Relaxed structures from a DFT study of these cases:
- an O vacancy with added 2 H near the interface of La-doped HfO2/SiO2 on Si(001)
- an O vacancy near the interface of La-doped HfO2/SiO2 on Si(001)

They can include metastable forms and reference structures, such as a clean host or a free molecule. Learned potentials proposed many of the starting structures, and made any amorphous part.

A periodic cell (H6Hf29La4O127Si122), relaxed in r2SCAN:
288
Lattice="10.8885 0 0 0 10.8885 0 -0.2157 0.2866 38.3443" pbc="T T T"
Si 7.325 1.503 0.146
Si 6.407 6.6 0.327
Si 3.536 9.48 0.289
Si 9.233 3.97 0.459
Si 4.273 4.353 0.512
Si 1.625 7.016 0.454
Si 9.93 10.041 0.493
Si 0.672 0.961 0.611
Si 5.503 2.624 1.491
Si 5.299 8.324 1.518
Si 10.855 8.207 1.647
Si 7.994 5.504 1.701
Si 2.482 0.032 1.778
Si 8.228 0.089 1.789
Si 10.736 2.781 1.817
Si 2.753 5.526 1.854
Si 4.019 1.409 2.938
Si 6.705 4.05 3.034
Si 9.425 6.872 2.987
Si 6.712 9.591 2.957
Si 1.298 4.14 3.079
Si 4.065 6.978 3.105
Si 9.422 1.478 3.243
Si 1.235 9.524 3.167
Si 5.346 0.049 4.348
Si 2.679 2.758 4.381
Si 5.38 5.493 4.384
Si 10.785 5.514 4.386
Si 8.065 8.225 4.356
Si 10.794 0.046 4.494
Si 8.028 2.808 4.521
Si 2.645 8.221 4.494
Si 1.317 1.407 5.792
Si 6.665 1.394 5.795
Si 3.996 4.148 5.752
Si 9.446 4.17 5.798
Si 1.258 6.84 5.792
Si 6.751 6.841 5.757
Si 4.018 9.603 5.787
Si 9.404 9.564 5.78
Si 5.326 2.783 7.138
Si 10.81 2.78 7.123
Si 2.625 5.473 7.129
Si 5.371 8.205 7.113
Si 10.787 8.22 7.134
Si 8.055 10.922 7.13
Si 8.096 5.513 7.163
Si 2.661 10.939 7.164
Si 3.988 1.426 8.524
Si 9.428 1.405 8.473
Si 1.275 4.123 8.501
Si 6.715 4.128 8.496
Si 3.998 6.841 8.477
Si 9.451 6.872 8.518
Si 1.278 9.566 8.504
Si 6.715 9.565 8.497
Si 10.814 0.075 9.839
Si 10.818 5.499 9.848
Si 5.378 10.953 9.846
Si 8.047 2.733 9.852
Si 2.606 2.76 9.873
Si 5.352 5.488 9.856
Si 2.638 8.179 9.856
Si 8.072 8.216 9.858
Si 9.442 4.105 11.144
Si 3.988 4.103 11.206
Si 6.723 6.845 11.221
Si 4.019 9.579 11.162
Si 9.433 9.613 11.17
Si 1.258 1.419 11.266
Si 6.684 1.406 11.289
Si 1.297 6.808 11.254
Si 8.078 5.402 12.509
Si 10.791 8.25 12.49
Si 5.37 8.253 12.543
Si 2.691 10.922 12.542
Si 10.749 2.813 12.592
Si 2.651 5.388 12.623
Si 8.109 10.941 12.597
Si 5.255 2.755 12.654
Si 9.46 6.806 13.769
Si 1.284 9.598 13.844
Si 6.691 4.115 13.943
Si 4.034 6.843 13.86
Si 9.409 1.463 13.989
Si 6.747 9.583 13.954
Si 3.892 1.374 14.097
Si 1.273 4.023 14.066
Si 0.297 0.421 15.084
Si 0.204 5.815 15.13
Si 7.912 7.896 15.114
Si 2.456 8.013 15.106
Si 5.612 5.764 15.215
Si 5.6 0.256 15.304
Si 7.774 2.557 15.339
Si 1.969 2.123 15.4
O 1.327 6.923 15.579
O 6.766 6.862 15.68
O 6.681 1.404 15.786
H 4.992 5.212 16.448
O 8.822 8.374 16.399
H 10.788 10.812 16.42
O 3.144 8.556 16.484
O 10.433 5.411 16.573
O 8.291 3.286 16.72
O 5.038 10.427 16.669
O 2.032 2.284 17.076
Si 3.798 9.7 17.4
O 2.664 10.761 17.785
Si 8.873 8.296 17.995
Si 10.511 5.638 18.146
Si 8.164 3.905 18.202
O 7.241 5.239 18.249
Si 1.908 1.203 18.305
O 9.383 9.721 18.52
O 0.355 0.783 18.616
O 9.89 7.109 18.577
O 7.421 7.901 18.575
O 9.625 4.417 18.758
O 1.126 5.631 18.755
O 4.343 8.999 18.753
O 7.533 2.783 19.166
Si 6.88 6.496 19.216
O 5.255 6.573 19.243
Si 10.292 10.674 19.465
O 2.535 1.705 19.708
Si 4.362 7.786 19.82
O 5.868 0.842 20.048
O 3.144 4.579 20.132
Si 2.047 5.75 20.073
O 2.872 7.159 20.153
O 0.338 9.564 20.269
Si 6.596 2.246 20.364
O 9.401 0.593 20.509
O 5.481 3.413 20.652
O 7.493 6.395 20.704
O 2.932 9.959 20.842
O 5.178 8.455 21.086
O 0.522 3.022 21.304
Si 4.196 4.163 21.3
H 9.588 4.826 21.266
Hf 4.831 10.566 21.262
O 0.981 5.637 21.352
La 9.899 7.554 21.531
Si 1.475 9.765 21.453
Hf 2.08 1.855 21.638
O 8.394 9.213 21.628
O 7.484 2.147 21.723
Si -0.015 4.383 21.895
O 4.845 5.387 22.096
Hf 8.352 0.299 22.171
O 1.076 0.221 22.287
O 1.267 8.458 22.335
O 3.885 0.926 22.426
O 3.326 3.331 22.376
La 7.243 4.761 22.55
H 2.636 7.126 22.46
Hf 6.778 8.238 22.569
O 6.314 10.455 22.662
O 8.244 6.823 23.087
O 10.526 4.33 23.449
O 2.76 6.791 23.361
O 9.608 0.494 23.625
O 10.323 7.825 23.846
Hf 4.752 6.418 23.857
O 5.07 8.357 23.883
O 1.83 2.049 23.956
O 5.633 2.859 24.043
Hf 3.894 1.93 24.225
Hf 1.287 7.895 24.4
O 7.492 8.964 24.451
Hf 0.45 0.786 24.609
O 6.395 5.339 24.62
O 1.399 9.904 24.936
Hf 8.754 7.499 25.043
O 4.101 10.983 25.065
O 1 5.983 25.221
Hf 5.804 9.875 25.197
Hf -0.144 4.301 25.487
O 9.14 5.569 25.635
O 10.342 2.216 25.701
Hf 5.954 3.788 25.839
O 4.232 5.911 25.804
O 4.16 2.772 26.207
O 2.329 7.923 26.23
O 7.69 3.12 26.434
O 9.868 8.505 26.363
O 4.852 8.793 26.584
Hf 2.781 9.909 26.571
O 6.634 11.052 26.594
O 1.825 0.893 26.714
O 1.529 4.015 26.778
Hf 2.373 5.924 26.761
O 7.475 7.379 26.89
Hf 5.418 6.946 27.328
Hf 9.139 2.025 27.448
O 6.284 5.088 27.436
O 9.909 4.115 27.492
Hf 8.292 5.443 27.552
O 9.658 10.96 27.734
Hf 3.146 2.017 27.82
O 4.031 10.946 27.946
Hf 8.976 8.764 28.075
O 3.811 6.003 28.257
O 1.087 6.179 28.338
O 1.707 9.577 28.392
Hf 6.12 0.397 28.493
O 9.269 6.777 28.725
O 10.723 2.184 28.798
Hf 0.654 4.109 28.797
O 7.587 1.823 28.919
O 5.01 2.168 29.042
O 7.374 9.664 29
O 2.491 3.43 29.139
Hf 0.329 11.09 29.13
O 5.757 7.294 29.282
O 8.065 4.633 29.429
O 10.34 9.195 29.508
O 2.24 0.957 29.569
Hf 1.14 7.751 29.696
O 3.197 8.049 29.799
Hf 3.221 10.072 29.974
Hf 6.681 3.329 30.125
O 5.226 10.26 30.134
Hf 4.129 6.217 30.215
O 5.093 4.476 30.51
O -0.067 4.683 30.638
Hf 6.444 8.689 30.63
O 2.157 5.827 30.802
Hf 9.074 5.934 30.809
O 8.103 7.681 30.845
O -0.172 7.181 31.036
O -0.105 0.566 31.144
La 3.568 2.383 31.144
O 1.497 9.28 31.18
O 6.097 2.038 31.634
O 1.166 2.947 31.731
O 5.105 7.47 31.731
O 7.826 4.319 31.837
Si 1.331 4.726 31.788
O 3.332 10.934 31.86
La 9.76 9.006 31.995
Si 0.034 1.828 32.157
O 9.423 2.386 32.259
O 7.23 9.628 32.447
O 2.933 4.358 32.522
O 9.235 6.587 32.925
Si 8.465 3.428 33.04
O 0.647 5.288 33.132
Hf 2.28 9.727 33.061
Si 6.017 1.999 33.261
Si 4.618 7.467 33.298
O 3.084 7.953 33.333
O 4.803 3.069 33.587
O 0.504 1.366 33.663
O 4.788 5.896 33.733
O 5.756 0.494 33.794
Si 3.962 4.487 33.768
O 7.37 2.591 33.888
Si 10.13 5.648 33.863
O 0.295 9.762 33.859
Si 6.463 9.895 33.864
O 9.319 4.258 34.108
O 5.483 8.6 34.081
O 3.057 10.674 34.621
Si 0.033 11.123 34.759
O 9.409 0.562 35.237
O 3.242 4.472 35.182
O 7.392 9.909 35.201
O 10.489 6.212 35.326
Si 2.612 0.424 36.012
O 2.753 2.041 36.005
O 0.987 11.039 36.061
Si 8.239 10.839 36.227
Si 2.486 3.599 36.302
O 0.935 4.076 36.295
Si 0.078 5.417 36.653
O 7.238 0.989 37.015
O 3.449 10.651 37.243
O 9.047 9.978 37.344
H 6.831 7.406 37.434
O 9.678 4.982 37.506
O 0.953 6.479 37.477
H 0.831 1.807 37.648
O 3.132 3.956 37.715
O 8.009 3.117 38.198
O 5.078 5.75 38.196
O 2.396 8.477 38.222

A periodic cell (H6Hf29La4O127Si122, charge +1, net moment 1 μB), relaxed in r2SCAN:
288
Lattice="10.8885 0 0 0 10.8885 0 -0.2157 0.2866 38.3443" pbc="T T T"
Si 7.34 1.52 0.138
Si 6.431 6.628 0.304
Si 3.557 9.505 0.263
Si 1.639 7.036 0.442
Si 9.24 3.993 0.465
Si 4.293 4.373 0.484
Si 9.926 10.057 0.482
Si 0.674 0.983 0.581
Si 5.53 2.659 1.497
Si 5.325 8.355 1.506
Si 10.875 8.241 1.646
Si 2.499 0.072 1.749
Si 8.008 5.538 1.703
Si 8.247 0.121 1.801
Si 10.761 2.804 1.808
Si 2.776 5.55 1.843
Si 4.036 1.445 2.92
Si 6.732 9.624 2.949
Si 6.728 4.087 3.032
Si 9.447 6.906 2.977
Si 1.321 4.171 3.064
Si 4.091 7.009 3.085
Si 1.266 9.566 3.147
Si 9.45 1.514 3.237
Si 5.372 0.094 4.339
Si 2.71 2.8 4.376
Si 5.411 5.538 4.389
Si 10.817 5.556 4.377
Si 8.097 8.27 4.353
Si 10.832 0.089 4.495
Si 8.064 2.853 4.524
Si 2.679 8.267 4.484
Si 4.027 4.193 5.744
Si 6.696 1.441 5.782
Si 1.353 1.457 5.786
Si 9.482 4.221 5.792
Si 1.291 6.889 5.777
Si 6.786 6.892 5.752
Si 9.439 9.61 5.772
Si 4.051 9.653 5.777
Si 8.095 0.09 7.128
Si -0.034 2.839 7.126
Si 5.367 2.837 7.14
Si 2.664 5.532 7.127
Si 5.415 8.267 7.115
Si 10.83 8.273 7.136
Si 2.705 0.108 7.167
Si 8.139 5.571 7.166
Si 4.034 1.486 8.527
Si 9.471 1.465 8.461
Si 1.322 4.186 8.501
Si 6.759 4.188 8.488
Si 4.041 6.906 8.465
Si 9.496 6.931 8.521
Si 1.324 9.625 8.498
Si 6.76 9.628 8.498
Si -0.025 0.145 9.835
Si 5.43 0.132 9.863
Si 2.662 2.833 9.887
Si 8.099 2.8 9.852
Si -0.015 5.567 9.861
Si 5.401 5.56 9.85
Si 2.696 8.251 9.862
Si 8.124 8.287 9.872
Si 9.498 4.167 11.14
Si 4.048 4.19 11.209
Si 6.764 6.915 11.218
Si 4.072 9.649 11.177
Si 9.492 9.694 11.169
Si 1.307 1.487 11.26
Si 6.741 1.483 11.293
Si 1.363 6.884 11.257
Si 8.13 5.473 12.5
Si -0.024 8.341 12.496
Si 2.743 0.115 12.556
Si 8.179 0.137 12.611
Si 10.811 2.887 12.602
Si 2.727 5.479 12.65
Si 5.427 8.325 12.572
Si 5.324 2.856 12.666
Si 9.522 6.882 13.72
Si 4.099 6.928 13.914
Si 1.346 9.682 13.87
Si 9.479 1.546 14.007
Si 6.767 4.206 13.962
Si 6.824 9.662 13.955
Si 3.943 1.487 14.079
Si 1.343 4.106 14.058
Si 0.36 0.505 15.115
Si 0.245 5.894 15.113
Si 8.019 7.974 15.114
Si 2.509 8.103 15.172
Si 5.662 0.368 15.26
Si 5.703 5.854 15.26
Si 2.022 2.222 15.437
Si 7.858 2.656 15.381
O 1.355 7.013 15.564
O 6.747 1.499 15.749
O 6.868 6.952 15.68
O 9.015 8.429 16.326
H 5.109 5.295 16.497
O 10.412 5.445 16.491
O 3.177 8.671 16.545
H -0.041 10.906 16.452
O 5.045 10.563 16.586
O 8.36 3.345 16.767
O 2.062 2.402 17.093
Si 3.848 9.865 17.406
O 2.713 10.914 17.795
Si 9.102 8.331 17.933
Si 10.711 5.638 18.07
Si 8.316 3.975 18.268
O 7.428 5.326 18.319
O 1.414 5.557 18.345
Si 1.938 1.336 18.354
O 9.589 9.764 18.443
O 10.111 7.136 18.488
O 7.636 7.981 18.485
O 0.397 0.894 18.648
O 9.814 4.449 18.743
O 4.53 9.273 18.743
O 5.409 6.749 19.029
O 7.66 2.87 19.232
Si 7.02 6.64 19.186
Si 10.383 10.721 19.486
Si 4.473 7.91 19.645
O 2.974 7.34 19.679
O 2.552 1.846 19.751
Si 2.149 5.931 19.779
O 5.823 1.004 19.953
O 3.298 4.821 20.131
O 0.429 9.638 20.299
Si 6.641 2.324 20.369
O 9.406 0.571 20.503
O 5.632 3.576 20.737
O 7.506 6.66 20.719
O 0.923 6.06 20.771
O 2.982 9.905 20.918
O 5.238 8.48 20.982
Hf 4.849 10.625 21.144
Si 4.309 4.369 21.308
La 10.108 7.442 21.413
O 0.466 3.085 21.539
Si 1.517 9.82 21.54
H 9.645 4.957 21.564
Hf 2.127 2.05 21.701
O 7.5 2.091 21.737
O 8.508 9.169 21.684
O 5.03 5.566 22.142
Hf 8.418 0.244 22.197
O 1.193 0.335 22.305
O 3.963 1.02 22.346
Hf 6.865 8.21 22.329
O 3.438 3.509 22.367
Si 10.718 4.273 22.391
O 1.144 8.583 22.47
O 6.354 10.386 22.48
La 7.353 4.394 22.853
H 0.839 5.148 22.98
O 7.833 6.688 23.185
O 9.697 0.451 23.629
O 9.789 3.797 23.661
O 2.656 6.772 23.658
O 10.215 7.388 23.754
O 5.297 8.102 23.799
Hf 4.494 6.343 23.941
O 1.941 2.078 23.998
O 5.736 2.7 24.117
Hf 3.978 1.78 24.236
Hf 1.155 7.785 24.425
O 7.569 9.047 24.366
Hf 0.531 0.764 24.617
O 6.208 5.208 24.644
O 1.365 9.828 24.949
Hf 8.648 7.443 24.992
O 4.156 10.818 24.988
Hf 5.83 9.691 25.213
O 0.793 5.81 25.322
Hf 10.539 4.178 25.578
O 8.95 5.493 25.676
O 10.337 2.061 25.814
Hf 5.882 3.696 25.92
O 4.113 5.746 25.872
O 4.144 2.634 26.225
O 2.155 7.81 26.312
O 9.827 8.403 26.302
O 7.617 2.961 26.437
O 4.715 8.622 26.503
O 1.838 0.808 26.646
Hf 2.715 9.777 26.573
O 6.606 10.829 26.654
Hf 2.237 5.803 26.773
O 1.443 3.861 26.859
O 7.362 7.378 26.867
Hf 5.31 6.839 27.357
Hf 9.065 1.912 27.469
O 9.793 4.039 27.541
O 6.242 5.021 27.483
Hf 8.229 5.45 27.605
Hf 3.069 1.934 27.822
O 9.588 10.85 27.772
O 3.976 10.835 27.948
Hf 8.922 8.759 28.016
O 3.712 5.912 28.291
O 0.986 6.057 28.386
O 1.624 9.514 28.397
Hf 6.054 0.304 28.529
O 9.175 6.783 28.749
O 10.638 2.082 28.839
Hf 0.59 3.989 28.834
O 7.517 1.738 28.957
O 4.943 2.083 29.053
O 7.334 9.583 29.058
O 2.436 3.339 29.191
Hf 0.254 10.998 29.196
O 5.678 7.23 29.293
O 8.008 4.586 29.47
O 10.258 9.116 29.524
O 2.17 0.871 29.562
Hf 1.058 7.668 29.687
O 3.116 7.974 29.789
Hf 3.16 9.989 29.961
Hf 6.634 3.264 30.148
Hf 4.051 6.141 30.237
O 5.163 10.187 30.153
O 5.046 4.411 30.522
Hf 6.388 8.61 30.645
O -0.122 4.603 30.681
O 2.089 5.779 30.834
Hf 9.016 5.861 30.85
O 8.01 7.572 30.939
La 3.522 2.303 31.145
O 10.651 7.111 31.051
O -0.159 0.494 31.205
O 1.425 9.212 31.182
O 6.05 1.985 31.666
O 5.014 7.43 31.745
O 1.13 2.873 31.757
Si 1.278 4.657 31.802
O 7.787 4.253 31.882
O 3.272 10.857 31.854
La 9.69 8.931 32.009
Si -0.004 1.768 32.2
O 9.392 2.331 32.326
O 2.9 4.298 32.519
O 7.179 9.586 32.47
O 9.204 6.524 32.965
Hf 2.213 9.665 33.049
Si 8.424 3.373 33.092
O 0.611 5.194 33.168
Si 5.97 1.952 33.29
Si 4.56 7.425 33.317
O 3.026 7.908 33.38
O 4.764 3.026 33.629
O 0.486 1.315 33.706
O 4.747 5.853 33.746
O 5.698 0.448 33.827
Si 3.924 4.444 33.762
O 7.325 2.53 33.931
Si 10.099 5.583 33.889
O 0.239 9.704 33.889
Si 6.408 9.851 33.879
O 5.436 8.551 34.106
O 9.268 4.211 34.171
O 3.004 10.651 34.6
Si 0.006 11.066 34.782
O 3.182 4.453 35.173
O 7.336 9.883 35.23
O 9.385 0.525 35.269
O 10.49 6.185 35.334
Si 2.583 0.4 35.989
O 2.712 2.018 36.024
O 0.963 10.991 36.093
Si 8.201 10.814 36.23
Si 2.471 3.579 36.307
O 0.924 4.062 36.379
Si 0.083 5.425 36.665
O 7.226 0.989 37.033
O 3.461 10.651 37.217
H 6.858 7.429 37.414
O 8.998 9.962 37.374
O 9.678 5.036 37.538
O 0.963 6.5 37.476
H 0.805 1.833 37.616
O 3.174 3.938 37.706
O 8.024 3.135 38.206
O 5.098 5.779 38.19
O 2.421 8.492 38.234

A periodic cell (H6Hf29La4O127Si122), relaxed in r2SCAN:
288
Lattice="10.8885 0 0 0 10.8885 0 -0.2157 0.2866 38.3443" pbc="T T T"
Si 7.338 1.521 0.153
Si 6.43 6.623 0.317
Si 3.558 9.5 0.278
Si 9.24 3.988 0.474
Si 4.299 4.369 0.497
Si 1.643 7.036 0.453
Si 9.934 10.055 0.494
Si 0.679 0.978 0.598
Si 5.53 2.655 1.497
Si 5.327 8.352 1.508
Si -0.009 8.235 1.648
Si 8.009 5.532 1.707
Si 2.504 0.065 1.759
Si 8.252 0.119 1.8
Si 10.761 2.804 1.813
Si 2.78 5.546 1.842
Si 4.039 1.444 2.93
Si 6.727 4.084 3.042
Si 9.448 6.904 2.983
Si 6.735 9.623 2.954
Si 1.323 4.17 3.071
Si 4.091 7.008 3.093
Si 9.451 1.512 3.246
Si 1.264 9.562 3.159
Si 5.375 0.092 4.341
Si 2.71 2.8 4.378
Si 5.41 5.537 4.388
Si 10.819 5.554 4.379
Si 8.097 8.266 4.354
Si 10.831 0.087 4.495
Si 8.064 2.851 4.524
Si 2.68 8.264 4.486
Si 6.697 1.439 5.789
Si 1.353 1.454 5.792
Si 4.027 4.193 5.75
Si 9.484 4.219 5.796
Si 1.292 6.886 5.784
Si 6.786 6.888 5.757
Si 4.053 9.65 5.782
Si 9.439 9.607 5.777
Si 8.096 0.086 7.126
Si -0.034 2.837 7.123
Si 5.368 2.835 7.138
Si 2.665 5.529 7.127
Si 5.416 8.264 7.112
Si 10.83 8.272 7.134
Si 2.707 0.106 7.165
Si 8.141 5.569 7.164
Si 4.034 1.485 8.53
Si 9.472 1.463 8.464
Si 1.321 4.183 8.505
Si 6.76 4.186 8.492
Si 4.042 6.904 8.469
Si 9.497 6.93 8.524
Si 1.324 9.624 8.501
Si 6.76 9.626 8.501
Si -0.023 0.144 9.83
Si 8.099 2.797 9.847
Si 5.403 5.56 9.846
Si 5.43 0.131 9.858
Si 2.662 2.831 9.883
Si -0.015 5.566 9.857
Si 2.695 8.249 9.857
Si 8.125 8.286 9.868
Si 9.497 4.166 11.139
Si 4.048 4.191 11.208
Si 6.766 6.914 11.221
Si 4.074 9.647 11.176
Si 9.493 9.693 11.169
Si 1.308 1.485 11.263
Si 6.741 1.481 11.294
Si 1.361 6.884 11.258
Si 8.133 5.472 12.494
Si -0.024 8.341 12.488
Si 2.744 0.112 12.55
Si 8.178 0.136 12.603
Si 10.811 2.886 12.595
Si 2.726 5.479 12.641
Si 5.427 8.324 12.567
Si 5.325 2.854 12.656
Si 9.524 6.883 13.721
Si 4.096 6.929 13.913
Si 1.35 9.678 13.869
Si 9.477 1.546 14.004
Si 6.768 4.204 13.958
Si 6.822 9.663 13.956
Si 3.947 1.483 14.077
Si 1.34 4.107 14.058
Si 0.364 0.508 15.103
Si 0.248 5.894 15.101
Si 8.014 7.973 15.102
Si 5.704 5.853 15.245
Si 2.508 8.099 15.166
Si 5.661 0.37 15.253
Si 2.026 2.221 15.42
Si 7.855 2.652 15.367
O 1.356 7.009 15.58
O 6.868 6.95 15.685
O 6.745 1.498 15.759
O 9.002 8.427 16.331
H -0.027 10.915 16.445
H 5.112 5.294 16.486
O 10.41 5.448 16.488
O 3.176 8.665 16.551
O 5.044 10.569 16.592
O 8.356 3.341 16.765
O 2.065 2.395 17.09
Si 3.848 9.863 17.398
O 2.712 10.902 17.815
Si 9.096 8.328 17.93
Si 10.704 5.639 18.059
Si 1.938 1.335 18.342
Si 8.317 3.972 18.257
O 7.425 5.322 18.331
O 1.404 5.559 18.363
O 10.106 7.134 18.498
O 7.638 7.98 18.509
O 9.583 9.758 18.454
O 0.396 0.897 18.657
O 9.81 4.451 18.743
O 4.527 9.276 18.749
O 5.406 6.744 19.038
O 7.665 2.873 19.238
Si 7.018 6.635 19.191
Si 10.38 10.721 19.483
Si 4.471 7.91 19.641
O 2.547 1.846 19.749
O 2.973 7.338 19.69
Si 2.145 5.931 19.786
O 5.822 1.009 19.953
O 3.293 4.816 20.133
O 0.424 9.639 20.305
Si 6.643 2.326 20.365
O 9.405 0.569 20.506
O 5.635 3.58 20.743
O 7.497 6.651 20.732
O 0.935 6.061 20.799
O 2.976 9.904 20.925
O 5.234 8.479 20.983
Hf 4.844 10.622 21.13
Si 4.307 4.368 21.307
La 10.111 7.45 21.388
O 0.464 3.088 21.542
Si 1.512 9.825 21.543
H 9.656 4.974 21.574
Hf 2.125 2.051 21.689
O 7.498 2.094 21.738
O 8.507 9.168 21.69
O 5.02 5.568 22.142
Hf 8.414 0.247 22.194
O 1.189 0.341 22.309
O 3.96 1.016 22.34
Hf 6.86 8.213 22.324
O 3.44 3.504 22.368
Si 10.725 4.28 22.396
O 1.137 8.59 22.475
O 6.349 10.386 22.472
La 7.347 4.407 22.832
H 0.856 5.132 23
O 7.815 6.692 23.196
O 9.693 0.456 23.629
O 9.785 3.804 23.66
O 2.65 6.78 23.665
O 10.207 7.385 23.744
O 5.294 8.107 23.802
Hf 4.489 6.348 23.94
O 1.941 2.082 24
O 5.739 2.692 24.112
Hf 3.977 1.78 24.225
Hf 1.143 7.791 24.425
O 7.567 9.055 24.37
Hf 0.528 0.769 24.61
O 6.197 5.201 24.634
Hf 8.646 7.447 24.987
O 1.359 9.834 24.951
O 4.152 10.82 24.988
Hf 5.826 9.693 25.213
O 0.782 5.821 25.327
Hf 10.534 4.184 25.576
O 8.944 5.497 25.677
O 10.339 2.065 25.812
Hf 5.886 3.69 25.911
O 4.109 5.758 25.872
O 4.144 2.637 26.221
O 2.149 7.818 26.312
O 9.83 8.404 26.298
O 7.618 2.952 26.43
O 4.714 8.624 26.506
Hf 2.713 9.782 26.572
O 1.838 0.811 26.652
O 6.604 10.83 26.655
Hf 2.233 5.812 26.771
O 1.439 3.871 26.853
O 7.361 7.383 26.867
Hf 5.31 6.839 27.356
Hf 9.067 1.913 27.465
O 9.79 4.043 27.54
O 6.244 5.021 27.472
Hf 8.229 5.457 27.606
Hf 3.076 1.934 27.821
O 9.59 10.851 27.768
O 3.979 10.836 27.948
Hf 8.924 8.762 28.014
O 3.712 5.913 28.29
O 0.987 6.062 28.387
O 1.625 9.516 28.398
Hf 6.056 0.305 28.531
O 9.177 6.79 28.747
O 10.641 2.085 28.834
Hf 0.592 3.991 28.828
O 7.52 1.74 28.956
O 4.946 2.084 29.05
O 7.337 9.584 29.059
O 2.438 3.341 29.185
Hf 0.257 11 29.194
O 5.68 7.23 29.292
O 8.006 4.593 29.47
O 10.26 9.118 29.522
O 2.172 0.874 29.562
Hf 1.06 7.672 29.69
O 3.119 7.976 29.786
Hf 3.159 9.99 29.966
Hf 6.636 3.265 30.148
Hf 4.051 6.143 30.236
O 5.164 10.186 30.154
O 5.048 4.412 30.517
Hf 6.391 8.611 30.648
O -0.121 4.606 30.676
O 2.089 5.782 30.832
Hf 9.019 5.862 30.856
O 8.011 7.571 30.939
La 3.522 2.305 31.148
O 10.652 7.114 31.053
O -0.161 0.496 31.198
O 1.429 9.216 31.18
O 6.052 1.982 31.66
O 1.128 2.873 31.749
O 5.015 7.431 31.742
Si 1.278 4.657 31.8
O 7.786 4.253 31.88
O 3.271 10.863 31.854
La 9.692 8.932 32.017
Si -0.005 1.767 32.196
O 9.39 2.332 32.315
O 2.9 4.298 32.512
O 7.182 9.584 32.469
O 9.207 6.52 32.965
Si 8.425 3.371 33.089
Hf 2.217 9.672 33.06
O 0.609 5.193 33.163
Si 5.97 1.948 33.285
Si 4.561 7.424 33.316
O 3.028 7.91 33.375
O 4.762 3.023 33.613
O 0.485 1.313 33.697
O 4.745 5.85 33.736
O 5.697 0.444 33.816
Si 3.92 4.441 33.762
O 7.324 2.528 33.924
Si 10.102 5.58 33.896
O 0.241 9.708 33.882
Si 6.414 9.85 33.884
O 5.441 8.549 34.101
O 9.27 4.206 34.165
O 3.002 10.65 34.605
Si 0.002 11.069 34.783
O 3.182 4.448 35.168
O 7.341 9.886 35.229
O 9.379 0.526 35.254
O 10.491 6.181 35.337
Si 2.583 0.401 36.002
O 2.713 2.018 36.011
O 0.96 10.992 36.085
Si 8.203 10.819 36.241
Si 2.473 3.578 36.316
O 0.927 4.065 36.369
Si 0.085 5.425 36.678
O 7.225 0.991 37.032
O 3.457 10.648 37.221
H 6.86 7.424 37.427
O 9.015 9.968 37.368
O 9.677 5.026 37.536
O 0.965 6.504 37.475
H 0.817 1.822 37.629
O 3.182 3.94 37.702
O 8.027 3.132 38.2
O 5.099 5.775 38.188
O 2.421 8.491 38.228
